DFT results

According to vdW-DF-cx, Ag1 Gd1 Ge1 [P-62m] has a local spin moment on Gd of 6.95 μ_B.